DFT results

We ran N12 on AgCu2PTe4 [I-42m, #121] and found that its second-order elastic constant C44 is 28.53 GPa, its polycrystalline Poisson's ratio ν (Hill average) is 0.329, its vL (polycrystal) is 3.633 km/s, its transverse sound velocity vt of the polycrystalline aggregate is 1.835 km/s and its elastic-constant Debye temperature TD is 205.4 K.
We ran HSE06 hybrid DFT on CaLu2O4 [Fd-3m, #227] and found that its calculated minimum direct energy gap is 5.492 eV, its Hill-averaged shear modulus GH is 53.93 GPa, its Young's modulus E in the Hill approximation is 141.8 GPa, its second-order elastic constant C11 is 176.7 GPa, its second-order elastic constant C12 is 102.7 GPa and its second-order elastic constant C44 is 69.44 GPa.
When ZnAl2B6 [P6/mmm, #191] (ordering with P6/mmm symmetry, 42% of pairs unlike) is calculated with r2SCAN meta-GGA, the mean atomic volume is 8.6 Å³ per atom.
When MnFe2Co3 [C2/m] is calculated with DFT (PBEsol) (remark: without LO-TO splitting), the highest optical phonon frequency at Γ is 313 1/cm.
When Hf2Pt2SSe7 [P3m1, #156] is calculated with HSE06 hybrid DFT (remark: doubtful: it includes the strain energy of another functional's geometry), the E_f is -1.03 eV/atom.
When Sr2Pt4Si3 [I-4m2] is calculated with r2SCAN meta-GGA, the mean atomic volume is 19.5 Å³ per atom.
We ran DFT-LDA on NbCoSe2 [P-4m2, #115] (under biaxial strain of +1.2% in the (001) plane) and found that its N(E) within ~0.2 eV of EF is 0.805 states/eV per atom, its average Fermi velocity is 1.593 10⁵ m/s, its electron spin polarization in an energy window around EF is 2.34 %, its maximum atom-resolved spin moment is 0.165 Bohr magnetons, its strain energy is 2.867 meV per atom and its mean in-plane stress (negative in compression) is 1.935 GPa.
We ran DFT (PBEsol) on Pt2Ni [Immm, #71] (ferromagnetic (001) sheets with alternating magnetization) and found that its magnetic moment per atom is 0.00 Bohr magnetons per atom.
When WPd3Cu2 [P4/mmm, #123] (under biaxial strain of +2% in the (001) plane) is calculated with PET-OMAD-S (machine-learned potential), the mean atomic volume is 13.8 Å³ per atom.
We ran HSE06 hybrid DFT on BaCaPb4 [Pnma, #62] (under biaxial strain of +3% in the (010) plane) (remark: doubtful) and found that its strain energy is 10.52 meV per atom.
We ran r2SCAN meta-GGA on L12 Ni3Fe [Pm-3m] (+1.5% biaxial strain in the (111) plane) and found that its magnetic moment per atom is 1.33 Bohr magnetons per atom. Experiment gives unstrained Ni3Fe (Cu3Au type, Pm-3m) a saturation moment per atom of 1.2 μB (ordered, approximate).
When PbLaPSe [R3m] is calculated with HSE06 hybrid DFT, the mean atomic volume is 28.9 Å³ per atom.